Simulation summary

DFT (LDA) run on monoclinic ClFO6Sc2Se2 (Pm) (remark: doubtful: it includes the strain energy of another functional's geometry) finished: formation energy from the elements = -2.34 eV/atom